Computed values

formula; space group; system; method; remark; magnetic moment [μB/atom]
Sr₂IrNiO₆; Fm3̄m; -; HSE06 hybrid DFT; -; 0.50
Sr₂CuPdCl₈; Fmmm; -; HSEsol; not the ground state; 0.08
GdSiO; C2/m; +1% [112̄0] uniaxial strain; r²SCANh; -; 0.00
V₃Cr; Fm3̄m; at the lattice parameters of V₃Mo; r²SCAN-L; -; 0.24